Calculated properties

| crystal | symmetry | case | method | remark | solute-vacancy binding energy (positive if they attract) [eV] |
|---|---|---|---|---|---|
| nickel disilicide | Fm-3m | vacancy-assisted In migration, replacing silicon, with a silicon-site vacancy as its partner | RPBE on r2SCAN geometries | not checked against measurements | 0.16 |